First-principles data

crystal; case; theory; remark; harmonic normal-mode frequency [cm-1]
amorphous SiO₂ surface model (OH coverage = 4.1 nm⁻²); gain peak (mostly the antisymmetric C-H stretch of CH3 bonded to O) in the infrared difference spectrum (after less before, reacting groups only, field normal to the surface, 20 cm-1 line width) of the step O-H* + Si(nPr)(OMe)3 → O-Si(OMe)3* + C3H8, supercell cross-section 1.5 nm²; r²SCAN+rVV10; "such values missed their lab check in r2SCAN+rVV10; one small patch, and a learned potential made the glass; the product may have lower forms"; 3111